{"compound": "cubic ordered Mg₀.₇₅Cd₀.₂₅Te", "space_group": "#215", "system": "N substitutional on Te (N_Te), alloy with ordered site occupancies", "method": "r2SCAN+rVV10", "QTAIM charge of the N atom with the defect in the -1 charge state [e]": -2.12}
{"compound": "rhombohedral YOF", "space_group": "#166", "system": "N substitutional on O (N_O)", "method": "r2SCAN meta-GGA", "remark": "this charge state isn't settled", "QTAIM charge of the N atom with the defect in the +5 charge state [e]": 0.47, "QTAIM charge of the N atom with the defect in the +4 charge state [e]": 0.03, "QTAIM charge of the N atom with the defect in the +2 charge state [e]": -0.66, "QTAIM charge of the N atom with the defect in the 0 charge state [e]": -1.39, "QTAIM charge of the N atom with the defect in the -1 charge state [e]": -1.85}